Simulation summary

[SevenNet-0 (machine-learned potential)] Cd3In2O6 (R3m): energy of formation = -1.3 eV per atom
[PBE+U] Be4EuCo4 (P42/nmc): net moment = 0.6 μB per atom
[PET-OMat-S (machine-learned potential)] Ga2AlSb3 (Imm2), -3% uniaxial strain along [100], other dimensions held: energy relative to the unstrained cell = 8.247 meV/atom, uniaxial stress, positive in tension = -2.958 GPa
[DFT (PBEsol)] Li3Ti8O16 (P-4m2), +3% uniaxial strain along [001]: lattice constant a = 5.852 Å, lattice constant c = 8.604 Å, density = 3.718 g/cm³, mean distance to the nearest neighbour = 1.972 Å, shortest distance from Ti to its first shell of neighbours = 1.947 Å, longest distance from Ti to its first shell of neighbours = 2.032 Å